| Crystal | Case | Functional | Remark | Result |
|---|---|---|---|---|
| polar orthorhombic (Pca21) ZrO2 with Sr on 3.12% of the cation sites and compensating vacancies on 1.56% of the O sites | (111) film at -1% biaxial strain, one quasi-random Zr31SrO63 cell, uniform polarization reversal through the tetragonal structure | r²SCAN+rVV10 | not checked against measurements | switching barrier Eb 44.2 meV per formula unit; end-point energy difference of the switching path (final minus initial) at fixed dopant arrangement 31.5 meV per formula unit; c-axis spontaneous polarization, half the polarization change on switching 50.3 μC/cm2; out-of-plane component of the spontaneous polarization (Ps) 29.7 μC/cm2 |
| polar orthorhombic (Pca21) ZrO2 with Mg on 3.12% of the cation sites and compensating vacancies on 1.56% of the O sites | stress-free, one quasi-random Zr31MgO63 cell, uniform polarization reversal through the tetragonal structure | DFT-PBEsol | not checked against measurements | switching barrier Eb 30.1 meV per formula unit; end-point energy difference of the switching path (final minus initial) at fixed dopant arrangement 7.2 meV per formula unit; c-axis spontaneous polarization, half the polarization change on switching 50.0 μC/cm2 |
| AlN in the wurtzite structure | (0001) film at -1% biaxial strain, uniform polarization reversal through the layered hexagonal structure | DFT (LDA) | not checked against measurements | switching barrier Eb 490.9 meV per formula unit |
| ZrO2 (polar orthorhombic, Pca2_1) co-doped with La on 12.5% and Ge on 6.25% of cation sites, with charge-compensating vacancies on 3.12% of the O sublattice | stress-free, one quasi-random Zr26La4Ge2O62 cell, lowest unconstrained path found for polarization reversal in 32 formula units | DFT-PBEsol | not checked against measurements; the polar phase is strongly distorted; a more distorted form of the stress-free polar phase is lower | switching barrier Eb 84.2 meV per formula unit |
| wurtzite GaN alloyed with Sc at 20.8% of the cation sites | stress-free, one quasi-random Ga38Sc10N48 cell, lowest unconstrained path found for polarization reversal in 48 formula units | HSE06 on r²SCAN+rVV10 geometries | not checked against measurements | switching barrier Eb 89.5 meV per formula unit |
| wurtzite AlN with Sc on 8.33% of the cation sites | (0001) film at -1% biaxial strain, one quasi-random Al44Sc4N48 cell, uniform polarization reversal through the layered hexagonal structure | DFT-PBEsol | not checked against measurements | switching barrier Eb 418.0 meV per formula unit; end-point energy difference of the switching path (final minus initial) at fixed dopant arrangement 0.0 meV per formula unit |
| Hf0.5Zr0.5O2:Ge (Pca2₁, Ge on 3.12% of cation sites) | stress-free, one quasi-random Zr16Hf15GeO64 cell, uniform polarization reversal through the tetragonal structure | r²SCAN+rVV10 | not checked against measurements | switching barrier Eb 37.5 meV per formula unit; end-point energy difference of the switching path (final minus initial) at fixed dopant arrangement -0.2 meV per formula unit; c-axis spontaneous polarization, half the polarization change on switching 49.7 μC/cm2 |
| polar orthorhombic (Pca21) ZrO2 with Ce on 6.25% of the cation sites | (111) film at +3% biaxial strain, one quasi-random Zr30Ce2O64 cell, lowest unconstrained path found for polarization reversal in 32 formula units | DFT (LDA) | not checked against measurements; its saddle is one of uniform reversal | switching barrier Eb 1.8 meV per formula unit |
| polar orthorhombic (Pca21) HfO2 with Dy on 6.25% of the cation sites and compensating vacancies on 1.56% of the O sites | stress-free, one quasi-random Hf30Dy2O63 cell, lowest unconstrained path found for polarization reversal in 32 formula units | HSE06 on r²SCAN+rVV10 geometries | not checked against measurements | switching barrier Eb 61.0 meV per formula unit |
| Hf0.5Zr0.5O2:Ce (Pca2₁, Ce on 6.25% of cation sites) | (111) film at -3% biaxial strain, one quasi-random Hf15Zr15Ce2O64 cell, uniform polarization reversal with the polar and spacer layers swapping roles | HSE06 on r²SCAN+rVV10 geometries | not checked against measurements | switching barrier Eb 9.0 meV per formula unit |
| polar orthorhombic (Pca21) HfO2 with Al on 12.5% of the cation sites and Ta on 12.5% of the cation sites | stress-free, one quasi-random Hf24Al4Ta4O64 cell, uniform polarization reversal with the polar and spacer layers swapping roles | DFT-PBEsol | not checked against measurements | switching barrier Eb 19.7 meV per formula unit; end-point energy difference of the switching path (final minus initial) at fixed dopant arrangement 7.8 meV per formula unit; c-axis spontaneous polarization, half the polarization change on switching 38.2 μC/cm2 |
| wurtzite Al0.75Sc0.25N alloyed with Ga at 33.3% of the cation sites | stress-free, one quasi-random Al20Ga16Sc12N48 cell, lowest unconstrained path found for polarization reversal in 48 formula units | DFT (LDA) | not checked against measurements | switching barrier Eb 82.6 meV per formula unit |
| HfO2:Ce (Pca2₁, Ce on 6.25% of cation sites) | (001) film at -2% biaxial strain, one quasi-random Hf30Ce2O64 cell, lowest unconstrained path found for polarization reversal in 32 formula units | r²SCAN+rVV10 | not checked against measurements; the path passes a structure below both polar states | switching barrier Eb 36.5 meV per formula unit |
| wurtzite AlN with 12.5% Zn and 12.5% Hf on the cation sublattice | stress-free, one quasi-random Al36Zn6Hf6N48 cell, uniform polarization reversal through the layered hexagonal structure | DFT-PBEsol | not checked against measurements | switching barrier Eb 135.7 meV per formula unit; end-point energy difference of the switching path (final minus initial) at fixed dopant arrangement -7.6 meV per formula unit; c-axis spontaneous polarization, half the polarization change on switching 120.7 μC/cm2 |
| polar orthorhombic (Pca21) Hf0.5Zr0.5O2 with Sc on 12.5% of the cation sites and Nb on 12.5% of the cation sites | stress-free, one quasi-random Hf12Zr12Sc4Nb4O64 cell, uniform polarization reversal through the tetragonal structure | HSE06 on r²SCAN+rVV10 geometries | not checked against measurements | switching barrier Eb 48.0 meV per formula unit |
| HfO2 (polar orthorhombic, Pca2_1) co-doped with Gd on 6.25% and Ti on 3.12% of cation sites, with charge-compensating vacancies on 1.56% of the O sublattice | stress-free, one quasi-random Hf29Gd2TiO63 cell, uniform polarization reversal with oxygen crossing the cation planes, through Pbcm | DFT (r2SCAN) | not checked against measurements | switching barrier Eb 162.0 meV per formula unit; end-point energy difference of the switching path (final minus initial) at fixed dopant arrangement 8.5 meV per formula unit; c-axis spontaneous polarization, half the polarization change on switching 69.2 μC/cm2 |
| wurtzite AlN with 12.5% Zn and 4.17% Mo on the cation sublattice | stress-free, one quasi-random Al40Zn6Mo2N48 cell, uniform polarization reversal through the layered hexagonal structure | DFT (r2SCAN) | not checked against measurements; a structure has almost no gap, so the k-mesh may be too coarse | switching barrier Eb 198.8 meV per formula unit; end-point energy difference of the switching path (final minus initial) at fixed dopant arrangement 4.8 meV per formula unit |
| wurtzite AlN alloyed with In at 25% of the cation sites | stress-free, one quasi-random Al36In12N48 cell, lowest unconstrained path found for polarization reversal in 48 formula units | DFT (r2SCAN) | not checked against measurements | switching barrier Eb 93.6 meV per formula unit |
| polar orthorhombic (Pca21) ZrO2 with Ca on 3.12% of the cation sites, compensating vacancies on 1.56% of the O sites and uncompensated vacancies on 1.56% of the O sites | stress-free, one quasi-random Zr31CaO62 cell, uniform polarization reversal with the polar and spacer layers swapping roles | r²SCAN+rVV10 | not checked against measurements | switching barrier Eb 38.2 meV per formula unit; end-point energy difference of the switching path (final minus initial) at fixed dopant arrangement 18.4 meV per formula unit; c-axis spontaneous polarization, half the polarization change on switching 52.7 μC/cm2 |
| wurtzite GaN with Be on 4.17% of the cation sites and O on 4.17% of the anion sites | stress-free, one quasi-random Ga46Be2N46O2 cell, lowest unconstrained path found for polarization reversal in 48 formula units | DFT (r2SCAN) | not checked against measurements | switching barrier Eb 110.3 meV per formula unit |
| HfO2:Si (Pca2₁, Si on 3.12% of cation sites) | stress-free, one quasi-random Hf31SiO64 cell, uniform polarization reversal with the polar and spacer layers swapping roles | DFT (LDA) | not checked against measurements; another path to the same state is lower | switching barrier Eb 102.5 meV per formula unit |
| polar orthorhombic (Pca21) HfO2 with Ba on 3.12% of the cation sites and compensating vacancies on 1.56% of the O sites | (111) film at +2% biaxial strain, one quasi-random Hf31BaO63 cell, uniform polarization reversal with oxygen crossing the cation planes, through Pbcm | HSE06 on r²SCAN+rVV10 geometries | not checked against measurements | switching barrier Eb 194.7 meV per formula unit |
| Ta-substituted orthorhombic Pca2_1 HfO2 (Ta on 12.5% of cation sites) compensated by vacancies on 3.12% of cation sites | stress-free, one quasi-random Hf27Ta4O64 cell, lowest unconstrained path found for polarization reversal in 32 formula units | DFT (LDA) | not checked against measurements | switching barrier Eb 50.8 meV per formula unit |
| Hf0.5Zr0.5O2 (polar orthorhombic, No. 29) doped with Nb on 6.25% of cation sites and N on 3.12% of anion sites | stress-free, one quasi-random Hf15Zr15Nb2O62N2 cell, uniform polarization reversal through the tetragonal structure | DFT (r2SCAN) | not checked against measurements | switching barrier Eb 56.0 meV per formula unit; end-point energy difference of the switching path (final minus initial) at fixed dopant arrangement -1.3 meV per formula unit; c-axis spontaneous polarization, half the polarization change on switching 51.0 μC/cm2 |
| polar orthorhombic (Pca21) Hf0.5Zr0.5O2 with Zn on 6.25% of the cation sites and compensating vacancies on 3.12% of the O sites | stress-free, one quasi-random Hf15Zr15Zn2O62 cell, uniform polarization reversal with oxygen crossing the cation planes, through Pbcm | DFT (r2SCAN) | not checked against measurements | switching barrier Eb 169.4 meV per formula unit; end-point energy difference of the switching path (final minus initial) at fixed dopant arrangement 23.5 meV per formula unit; c-axis spontaneous polarization, half the polarization change on switching 70.4 μC/cm2 |
| polar orthorhombic (space group No. 29) ZrO2 with Sn on 6.25% of cation sites and uncompensated V_O on 1.56% of the O sublattice | stress-free, one quasi-random Zr30Sn2O63 cell, uniform polarization reversal with oxygen crossing the cation planes, through Pbcm | r²SCAN+rVV10 | not checked against measurements | switching barrier Eb 121.3 meV per formula unit; end-point energy difference of the switching path (final minus initial) at fixed dopant arrangement 0.1 meV per formula unit; c-axis spontaneous polarization, half the polarization change on switching 67.2 μC/cm2 |
| polar orthorhombic (Pca21) Hf0.5Zr0.5O2 with Y on 6.25% of the cation sites, Ga on 6.25% of the cation sites and compensating vacancies on 3.12% of the O sites | stress-free, one quasi-random Hf14Zr14Y2Ga2O62 cell, uniform polarization reversal through the tetragonal structure | HSE06 on r²SCAN+rVV10 geometries | not checked against measurements; the tetragonal structure is distorted | switching barrier Eb 40.2 meV per formula unit |
| polar orthorhombic (Pca21) Hf0.5Zr0.5O2 with Pb on 9.38% of the cation sites and compensating vacancies on 4.69% of the O sites | stress-free, one quasi-random Zr15Hf14Pb3O61 cell, uniform polarization reversal with oxygen crossing the cation planes, through Pbcm | r²SCAN+rVV10 | not checked against measurements | switching barrier Eb 116.5 meV per formula unit; end-point energy difference of the switching path (final minus initial) at fixed dopant arrangement 2.1 meV per formula unit; c-axis spontaneous polarization, half the polarization change on switching 61.8 μC/cm2 |
| wurtzite Al0.67Sc0.33N with 2.08% Mg and 2.08% Ti on the cation sublattice | stress-free, one quasi-random Al30Sc16TiMgN48 cell, lowest unconstrained path found for polarization reversal in 48 formula units | DFT (LDA) | not checked against measurements | switching barrier Eb 26.6 meV per formula unit |
| Hf0.5Zr0.5O2 (polar orthorhombic, No. 29) doped with V on 12.5% of cation sites and N on 6.25% of anion sites | stress-free, one quasi-random Hf14Zr14V4O60N4 cell, uniform polarization reversal with oxygen crossing the cation planes, through Pbcm | DFT (LDA) | not checked against measurements | switching barrier Eb 157.8 meV per formula unit; end-point energy difference of the switching path (final minus initial) at fixed dopant arrangement 67.5 meV per formula unit; c-axis spontaneous polarization, half the polarization change on switching 78.9 μC/cm2 |
| Nb-substituted orthorhombic Pca2_1 ZrO2 (Nb on 12.5% of cation sites) compensated by vacancies on 3.12% of cation sites | stress-free, one quasi-random Zr27Nb4O64 cell, uniform polarization reversal with the polar and spacer layers swapping roles | r²SCAN+rVV10 | not checked against measurements | switching barrier Eb 42.8 meV per formula unit; end-point energy difference of the switching path (final minus initial) at fixed dopant arrangement 9.8 meV per formula unit; c-axis spontaneous polarization, half the polarization change on switching 56.0 μC/cm2 |
| wurtzite AlN alloyed with Sc at 25% of the cation sites | stress-free, one quasi-random Al36Sc12N48 cell, uniform polarization reversal through the layered hexagonal structure | DFT (r2SCAN) | not checked against measurements | switching barrier Eb 126.8 meV per formula unit; end-point energy difference of the switching path (final minus initial) at fixed dopant arrangement 4.0 meV per formula unit |